Simulation summary

compound; symmetry; theory; bulk modulus [GPa]
Li2 Mn3 O8 V1; C2/m, #12; PET-OMat-S (machine-learned potential); 111